Simulation summary

At the HSEsol level, CoIrRh₂Zr₄ (Pm) shows a density of states within about 0.4 eV of the Fermi energy of 0.451 states/eV per atom.